Computed values

| crystal | space group | case | observed | theory | result |
|---|---|---|---|---|---|
| tetragonal LaZn10Al | I41/amd, #141 | - | - | isotropic Eliashberg theory in r2SCAN | Tc (isotropic Migdal–Eliashberg) 0.4 K |
| tetragonal Rh2Te | I4/mmm, #139 | spin-orbit: if heavy | Rh2Te (phase not stated): superconducting temperature 0.49 K | Eliashberg theory (on r2SCAN's linear response, with PBEsol's spin-orbit correction) | Tc (isotropic Migdal–Eliashberg) 0.1 K; superconducting transition temperature from anisotropic Eliashberg theory in r2SCAN, including any correction for spin-orbit coupling 2.0 K; λ 0.39; α²F-weighted log-average phonon energy from r2SCAN, including any correction for SOC 9.2 meV; Sommerfeld constant from r2SCAN with any spin-orbit coupling correction included 4.45 mJ/(mol K²); defect-free London length λL calculated with r2SCAN, including the spin-orbit correction if any 50 nm |
| Y4Se3S | P4/mmm | spin-orbit: if heavy | - | isotropic Eliashberg theory in r2SCAN | Tc (isotropic Migdal–Eliashberg) 6.1 K |
| cubic Zr7TaN8 | Fm-3m, #225 | - | - | isotropic Eliashberg theory in PBEsol | Tc (isotropic Migdal–Eliashberg) 11.0 K |
| rhombohedral Zr6TiN6H2 | R-3m, #166 | - | - | isotropic Eliashberg theory in r2SCAN | Tc (isotropic Migdal–Eliashberg) 10.0 K |
| rhombohedral SrNi2Si | R-3m, #166 | - | - | isotropic Eliashberg theory in r2SCAN | Tc (isotropic Migdal–Eliashberg) 0.0 K |
| hexagonal ThSi2 | P6/mmm, #191 | spin-orbit: if heavy | superconducting temperature 2.4 K (β) | Eliashberg theory (on r2SCAN's linear response, with PBEsol's spin-orbit correction) | Tc (isotropic Migdal–Eliashberg) 0.6 K; superconducting transition temperature from anisotropic Eliashberg theory in r2SCAN, including any correction for spin-orbit coupling 0.8 K; λ 0.44; α²F-weighted log-average phonon energy from r2SCAN, including any correction for SOC 19.6 meV; Sommerfeld constant from r2SCAN with any spin-orbit coupling correction included 4.13 mJ/(mol K²); defect-free London length λL calculated with r2SCAN, including the spin-orbit correction if any 44 nm |
| Zr5Ni4P4 | I4/m | - | - | isotropic Eliashberg theory in r2SCAN | Tc (isotropic Migdal–Eliashberg) 0.1 K |
| NiCu7 | Fm-3m | - | - | isotropic Eliashberg theory in r2SCAN | Tc (isotropic Migdal–Eliashberg) 0.0 K |
| tetragonal Ti5Sn2H8 | P4/mmm, #123 | - | - | isotropic Eliashberg theory in PBEsol | Tc (isotropic Migdal–Eliashberg) 0.8 K |
| ScTi4N5 | I4/mmm | - | - | isotropic Eliashberg theory in PBEsol | Tc (isotropic Migdal–Eliashberg) 8.4 K |
| monoclinic YC | C2/m, #12 | - | - | isotropic Eliashberg theory in r2SCAN | Tc (isotropic Migdal–Eliashberg) 1.4 K |
| C40 TiSi2 | P6222, #180 | - | - | isotropic Eliashberg theory in r2SCAN | Tc (isotropic Migdal–Eliashberg) 0.1 K |
| hexagonal CsCu2Au3 | P6/mmm, #191 | spin-orbit: if heavy | - | Eliashberg theory (on r2SCAN's linear response, with PBEsol's spin-orbit correction) | Tc (isotropic Migdal–Eliashberg) 0.0 K; superconducting transition temperature from anisotropic Eliashberg theory in r2SCAN, including any correction for spin-orbit coupling 0.0 K; λ 0.30; α²F-weighted log-average phonon energy from r2SCAN, including any correction for SOC 6.2 meV; Sommerfeld constant from r2SCAN with any spin-orbit coupling correction included 3.68 mJ/(mol K²); λ⟨ω²⟩ (r2SCAN, with any SOC correction) 27 meV² |
| tetragonal LiZn2GeO4 | I-42m, #121 | - | - | isotropic Eliashberg theory in PBEsol | Tc (isotropic Migdal–Eliashberg) 8.9 K |
| Zr8N9 | P-31m | spin-orbit: if heavy | - | isotropic Eliashberg theory in r2SCAN | Tc (isotropic Migdal–Eliashberg) 6.3 K |